PBEsol on r²SCAN+rVV10 geometries gives BaZrO3 (perovskite, 8 f.u.) with Mg-for-Zr substitution (×1) and O vacancy (×1) (minimum-energy configuration among those sampled, fully optimized, P4mm symmetry, a ≤ b ≤ c in pseudocubic notation) (remark: not checked against measurements; its symmetry isn't settled) an average a-axis dynamical effective charge of barium of 2.67 e, a mean Born charge of barium in the b direction of 2.67 e, a Born effective charge along c averaged over all Ba ions of 2.83 e, an average a-axis dynamical effective charge of zirconium of 5.83 e, a mean Born charge of zirconium in the b direction of 5.83 e and a Born effective charge along c averaged over all Zr ions of 5.63 e.

PBEsol on r²SCAN+rVV10 geometries predicts that (Ca, Hf) co-substituted perovskite BaTiO3 (1 Ca on Ba sites and 1 Hf on Ti sites per 8 formula units) (single SQS cell, stress σ = 0, SG R3m, pseudocubic setting with a ≤ b ≤ c) (remark: not checked against measurements) has an average a-axis dynamical effective charge of barium of 2.79 e, a mean Born charge of barium in the b direction of 2.79 e, a Born effective charge along c averaged over all Ba ions of 2.79 e, an average a-axis dynamical effective charge of calcium of 2.59 e, a mean Born charge of calcium in the b direction of 2.59 e and a Born effective charge along c averaged over all Ca ions of 2.59 e.